Within BEEF-vdW, Co substituting for Ni in Rb3NiO2 [P42/mnm] (1 in 4) is found to have a net spin moment of the cell of 5 μB and a largest spin moment on one atom of 1.751 μB. A platinum atom occupying a zinc lattice site in ilmenite-type zinc metasilicate (Pt doping level: 7.14%) was studied in PBEsol, where its net spin moment of the cell equals 2 μB and its largest spin moment on one atom equals 1.193 μB. Within LDA, Pt substituting for Ni in NiZrGeAs [P4/nmm] (1 in 8) (remark: doubtful) is found to have a net spin moment of the cell of 1.397 μB. Within r2SCAN, a chlorine atom occupying a sulfur lattice site in a sheet of strontium dithionate (SrS₂O₆) (Cl doping level: 7.14%) is found to have a net spin moment of the cell of 1 μB and a largest spin moment on one atom of 0.136 μB. O substituting for F in K3H2F [I4/mmm] (1 in 9) was studied in r2SCAN, where its net spin moment of the cell equals 1 μB and its largest spin moment on one atom equals 0.922 μB. A vanadium atom occupying a zinc lattice site (site 2 of 2) in Cd₂Te₃Zn [#1] (on 1 of 4 sublattice sites) was studied in r2SCAN, where its net spin moment of the cell equals 3 μB and its largest spin moment on one atom equals 2.668 μB. Within r2SCAN+rVV10, S substituting for I (site 2 of 3) in SnI2 [C2/m] (1 in 18) (remark: doubtful: the moment doesn't fit the electron count, so bands are partly filled on this k-mesh) is found to have a net spin moment of the cell of 0.717 μB and a largest spin moment on one atom of 0.078 μB. Within rev-vdW-DF2, As substituting for Te (next to 4 Cd) in PbCd3Se2Te2 [Cm] (1 in 8) (remark: doubtful) is found to have a net spin moment of the cell of 0.333 μB and a largest spin moment on one atom of 0.025 μB. Within r2SCAN, a phosphorus atom occupying an oxygen lattice site in Ba₄O₃ [#215] (on 1 of 12 sublattice sites) is found to have a net spin moment of the cell of 1 μB and a largest spin moment on one atom of 0.022 μB. A vanadium atom occupying a zinc lattice site in ilmenite-type zinc metastannate (V doping level: 25%) was studied in LDA (remark: doubtful: the moment doesn't fit the electron count, so bands are partly filled on this k-mesh), where its net spin moment of the cell equals 2.71 μB and its largest spin moment on one atom equals 2.187 μB. Within r2SCAN, a neutral Cl vacancy in RbMnCl3 [Pm-3m] (40-atom cell) (remark: doubtful: the run may have ended in a false, metastable or unconverged electronic or spin state) is found to have a net spin moment of the cell of 0.006 μB. A neutral cesium vacancy defect in Bi₂Cs₂MgSr [#115] (24-atom simulation cell) was studied in WC (remark: doubtful), where its net spin moment of the cell equals 0.017 μB and its largest spin moment on one atom equals 0.002 μB. Within r2SCAN, a neutral nitrogen interstitial defect in GaMg₁₄Mn [#187] (48-atom simulation cell) (remark: doubtful) is found to have a net spin moment of the cell of 12.27 μB. Within r2SCAN, As substituting for Mo in α-MoO3 [Pnma] (25% As) is found to have a net spin moment of the cell of 1 μB and a largest spin moment on one atom of 0.645 μB. Within r2SCAN+rVV10, a nickel atom occupying a zinc lattice site (site 4 of 7) in ordered Mg₀.₁₂₅Zn₀.₈₇₅O [#160] (on 1 of 21 sublattice sites) is found to have a net spin moment of the cell of 2 μB and a largest spin moment on one atom of 1.634 μB. Within BEEF-vdW, a strontium atom occupying a rubidium lattice site (site 1 of 2) in rubidium chloride (RbCl) [#160] (on 1 of 14 sublattice sites) (remark: doubtful) is found to have a net spin moment of the cell of 0.002 μB and a largest spin moment on one atom of 0.000 μB. Within LDA, a tantalum atom occupying a titanium lattice site (site 2 of 2) in C₄Si₃Ti [#156] (Ta doping level: 25%) (remark: doubtful) is found to have a net spin moment of the cell of 0.071 μB and a largest spin moment on one atom of 0.024 μB. Within PBEsol, a neutral oxygen vacancy defect in MnO₆PbPo [#149] (27-atom simulation cell) is found to have a net spin moment of the cell of 6.999 μB and a largest spin moment on one atom of 2.554 μB. A lithium atom occupying a zinc lattice site (site 1 of 3) in ordered Mg₀.₅Zn₀.₅S₀.₅Se₀.₅ [#8] (on 1 of 9 sublattice sites) was studied in PBEsol (remark: doubtful), where its net spin moment of the cell equals 0.025 μB and its largest spin moment on one atom equals 0.003 μB. A gallium atom occupying a tin lattice site in barium stannate (BaSnO₃) [#74] (on 1 of 6 sublattice sites) was studied in PBEsol (remark: doubtful), where its net spin moment of the cell equals 0.124 μB and its largest spin moment on one atom equals 0.020 μB. Within HSE06, a copper atom occupying a magnesium lattice site in KMg₄Sb₃ [#123] (on 1 of 16 sublattice sites) (remark: doubtful) is found to have a net spin moment of the cell of 1 μB. Within MGGAC, Sb substituting for Te in CsAcTe2 [R-3m] (25% Sb) is found to have a net spin moment of the cell of 1.005 μB and a largest spin moment on one atom of 0.357 μB. Within rVV10, a cobalt atom occupying a copper lattice site in orthorhombic copper germanate (on 1 of 6 sublattice sites) (remark: not the ground state) is found to have a net spin moment of the cell of 6 μB and a largest spin moment on one atom of 1.280 μB. Within PBEsol, a neutral boron vacancy defect (3-fold site) in calcium metaborate (CaB₂O₄) [#1] (28-atom simulation cell) is found to have a net spin moment of the cell of 1 μB and a largest spin moment on one atom of 0.617 μB.